* N vacancy with added Cl near the interface of SiO₂ on the polar faces of GaN, interface 1 (SiO₂ on Ga-polar GaN(0001)), 1.3 Å into the GaN: HISS (remark: one site in one model; the defect moves or rebonds away from this site; includes a wider rearrangement of the stack; its rebonding leaves an atom further out short of a bond; not checked against measurements) energy required to remove the Cl atom to a free neutral atom at fixed defect charge +2 2.61 eV
* Si dangling bond (backed by two O and one Si) with added Cl near the interface of SiO2 on Si(001) (model 2), d_int = 0.9 Å (in a-SiO₂, from interface #1): HSE (remark: one site in one model; a nearby site is lower; a lower state of another sort isn't counted; the site was built around H, so may be tight; a lower structure may be missing; not checked against measurements) energy required to remove the Cl atom to a free neutral atom at fixed defect charge 0 4.28 eV